orthorhombic Al12MoW2Ti [Pmm2], V_Al^{0} defect (site 7 of 8), 32-atom cell, from the pure elements by DFT-PBEsol -> formation enthalpy 1.3 eV
Li2MgZrSe3S [Pm] by DFT-PBEsol -> formation energy from the elements -1.4 eV atom⁻¹
tetragonal Ga4InP3As2 [I-4m2], V_P^{0} defect (site 2 of 2), 30-atom cell, from the pure elements by DFT (LDA) (remark: doubtful: it includes the strain energy of another functional's geometry) -> formation enthalpy 3.7 eV
orthorhombic YFBr2 [Immm], freestanding sheet, 3 layers by HSEsol -> E_vac − E_VBM 8.3 eV
triclinic Zr3Y4O12 [P-1], Ta_Zr defect (site 2 of 2), 1 in 6 by DFT (r2SCAN) -> ΔE_sub 3.2 eV
monoclinic Zr6C3O2 [C2/m], (110)-oriented surface, 4.7 Å film by DFT-PBEsol -> electron work function 3.3 eV
hexagonal RhIrTa [P63/mmc], (10-10)-oriented surface, 15.2 Å film by DFT (r2SCAN) -> electron work function 3.9 eV
orthorhombic Cd3PbSSe3 [Pmm2], Se_Pb^{0} defect, 32-atom cell, from the pure elements by DFT (r2SCAN) -> formation enthalpy 1.4 eV
Ni3PtAg2Cu2Al8 [Fmm2] by DFT (r2SCAN) -> mean nearest-neighbour (NN) distance of nickel for a coordination number of 12 2.626 Å
Ir8Rh2Co [C2/m] by DFT (r2SCAN) -> average volume per atom 14 Å³ per atom
rhombohedral Sc2GeTe [R3m], (11-20)-oriented surface, 5.9 Å film by DFT-PBEsol -> surface energy σ 1.3 J m⁻²
triclinic H6CdI2C2N2O2 [P-1] by rMS-RPBEl -> calculated widest DOS gap near the Fermi level E_F 3.261 eV, calculated energy of the lowest unoccupied state relative to the highest occupied state 3.261 eV